| Formula | Space group | Case | Theory | Remark | Result |
|---|---|---|---|---|---|
| Zr3SnN | Cmcm | (100) surface, 5.1 Å film | DFT (PBEsol) | - | surface energy 2.05 J/m² |
| Ta₄LaO₁₂ | Im3̄m | neutral native La interstitial, 34-atom cell | HSE06 hybrid DFT | - | density of states within about 0.4 eV of the Fermi level 0.123 states/eV per atom |
| Hf₆O | C2/m | N on the O site, 1 in 4 | DFT (PBEsol) | - | density of states within about 0.4 eV of the Fermi level 0.685 states/eV per atom |
| Pd₂YSi₂ | - | film, in (100) orientation,, about 8 Å thick, with Pt for the outermost Pd | DFT (PBEsol) | - | mean distance to the nearest neighbour 2.489 Å; height between the outermost atoms 6.579 Å; distance from a replaced site to the nearest atom of the rest of the film 2.350 Å |
| Sc4PdNi3 | R-3m | Au substituting for Pd, 1 in 4 | optB88-vdW | doubtful: it includes the strain energy of another functional's geometry | substitution energy 0.23 eV |
| Ru₃W | I4/mmm | (100) surface, 5.7 Å film | HSE12 | doubtful: it includes the strain energy of another functional's geometry | surface energy 3.61 J/m² |
| Pd₂BaGe | P6₃/mmc | (112̄0) surface, 8.8 Å film | r2SCAN meta-GGA | - | work function 3.16 eV |
| Sn₂Mg₂GeO₈ | C2/m | (100) surface, 10.0 Å film | HSE06 hybrid DFT | - | electron affinity 3.12 eV |
| scheelite-type strontium molybdate(VI) | I4₁/a | Ru on the Sr site, 1 in 4 | HSE06 hybrid DFT | - | substitution energy 8.05 eV |
| LiTl4F5 | I4/m | S substituting for F (2-fold site), 1 in 15 | AM05 | - | calculated widest gap near the Fermi level 1.601 eV; calculated gap between filled and empty levels 0.000 eV |
| Ag₆Co₂Ti₃Zr₅ | I4mm | - | EAM (force field) | - | shear modulus (Hill average) 31.98 GPa; Young's modulus (Hill average) 87.86 GPa; highest zone-centre vibration of the computed cell 267.8 cm⁻¹; energy of mixing from Ti4CoAg3 and Zr4CoAg3 in the P4/mmm structure -16.50 meV/atom; Poisson's ratio (Hill average) 0.374; longitudinal speed of sound in a polycrystal 4.521 km/s |
| Co₆BSi₂ | P6̄2m | - | SevenNet-0 (machine-learned potential) | doubtful: it relaxed to a cell whose proportions differ from the given one's by over 8% | volume 10.2 Å³ per atom |
| SnNi₂LuLa | Cmmm | - | r2SCAN meta-GGA | - | density 8.958 g/cm³; mean distance to the nearest neighbour 2.741 Å; lattice constant a 10.24 Å; lattice constant b 10.65 Å; lattice constant c 3.740 Å; mean distance from La to its 6 nearest neighbours 2.911 Å |
| SnZnCu₂SeTe₃ | Cm | - | DFT-LDA | - | density of states within about 0.4 eV of the Fermi level 0.181 states/eV per atom |
| Zr4CuC2N | R-3m | (11-20) surface, 6.6 Å film | DFT-LDA | - | calculated band gap 0.00 eV |
| Cu₃AsS₄ | I4̄2m | Mn on the As site, 1 in 5 | DFT (PBEsol) | - | density of states within about 0.4 eV of the Fermi level 0.296 states/eV per atom; spin polarisation near the Fermi level 13.07 %; net spin moment of the cell 1.992 μB; largest spin moment on one atom 2.097 μB |
| scheelite-type CaMoO4 | I41/a | W substituting for Ca, 1 in 4 | r2SCAN meta-GGA | - | lattice constant a 5.090 Å; lattice constant c 10.85 Å; mean distance from the doped site to its 8 nearest neighbours 2.105 Å; change in volume per atom -10.03 % |
| Cu₂Y₂P₃ | P1̄ | - | r2SCAN+SOC | - | density of states within about 0.4 eV of the Fermi level 0.120 states/eV per atom |
| Cd7HgS2Se6 | P3m1 | neutral Cd vacancy (site 2 of 3), 32-atom cell | HSE06 hybrid DFT | doubtful: the moment doesn't fit the electron count, so bands are partly filled on this k-mesh | calculated widest gap near the Fermi level 1.169 eV; calculated gap between filled and empty levels 0.000 eV; net spin moment of the cell 1 μB; largest spin moment on one atom 0.249 μB |
| InTi₅ | P6̄2m | - | HSE06 hybrid DFT | doubtful: it includes the strain energy of another functional's geometry | formation energy -0.06 eV per atom |
| ZrHf₅C₃N₃ | P3m1 | Mo on the Hf site (site 3 of 5), 1 in 15 | r2SCAN meta-GGA | - | lattice constant a 3.244 Å; lattice constant c 15.86 Å; mean distance from the doped site to its 6 nearest neighbours 2.311 Å; change in volume per atom -0.948 % |
| Pd₃PtP | C2/m | - | HSE06 hybrid DFT | doubtful: it includes the strain energy of another functional's geometry | formation energy -0.54 eV per atom |
| TiGeO₄ | Pmmm | Cl on the O site (next to 1 Ge and 2 Ti), 1 in 24 | TASK | - | net spin moment of the cell 1 μB; largest spin moment on one atom 0.526 μB |
| SnMoW | I4/mmm | Nb on the Mo site, 1 in 10 | OFR2 | - | density of states within about 0.4 eV of the Fermi level 0.409 states/eV per atom |
| Ag₂AuPd₅ | Pbam | neutral Ag monovacancy, 32-atom cell | r2SCAN meta-GGA | - | mean outward shift of the defect site's first shell of neighbours -0.048 Å; largest shift of a host atom 0.084 Å |
| Ba4Sr2N3H3 | C2/m | - | WC | doubtful: it includes the strain energy of another functional's geometry | energy of mixing from Ba2NH and Sr2NH in the P-3m1 structure 4.135 meV/atom |
| SnGe2 | Imma | (001) surface, 9.0 Å film, hydrogen-capped | HSEsol | doubtful: this k-mesh is coarse for a metal | ionization potential 4.58 eV |
| Mg2ScCu | I4/mmm | (100) surface, 11.1 Å film | r2SCAN meta-GGA | doubtful | density of states within about 0.2 eV of the Fermi level 0.620 states/eV per atom |
| In₄Sc₂Te₃S₅ | Pm | - | GAM | doubtful: it includes the strain energy of another functional's geometry | energy of mixing from ScIn2Te4 and ScIn2S4 in the R-3m structure 0.184 meV/atom |
| Sn₂Pt₂NbSc | Pmn2₁ | - | r2SCAN meta-GGA | - | bulk modulus 144 GPa |
| Ti4GaC2S | P-6m2 | neutral Ti vacancy (site 1 of 2), 32-atom cell | HSE06 hybrid DFT | - | density of states within about 0.4 eV of the Fermi level 0.279 states/eV per atom |
| SnRu | Pm3̄m | neutral Ru monovacancy, 32-atom cell, Sn-rich | SevenNet-l3i5 (machine-learned potential) | - | formation energy -0.45 eV |